Simulation summary

| compound | symmetry | method | theoretical band gap [eV] |
|---|---|---|---|
| hexagonal Sc10Si3Sb3 | No. 189 | r2SCAN | 0.00 |